{"compound": "NaCsGeF6", "space_group": "F-43m", "method": "PBEsol", "remark": "doubtful", "hole conductivity effective mass (directional harmonic mean) [m0]": 8.359}
{"compound": "Bi2S3", "system": "sheet, +3% uniaxial strain along a shortest lattice vector", "method": "PBE", "remark": "doubtful", "hole conductivity effective mass (directional harmonic mean) [m0]": 0.862}
{"compound": "indium aluminum phosphide In5AlP6", "space_group": "Cm", "system": "+3% uniaxial strain along [001], other dimensions held", "method": "r2SCAN", "hole conductivity effective mass (directional harmonic mean) [m0]": 0.198, "elastic strain energy [meV per atom]": 7.000, "uniaxial tensile stress (negative in compression) [GPa]": 3.023}
{"compound": "Si2GeO6", "space_group": "C222", "system": "+1.6% biaxial strain in the (001) plane", "method": "PBEsol", "remark": "doubtful", "hole conductivity effective mass (directional harmonic mean) [m0]": 2.801}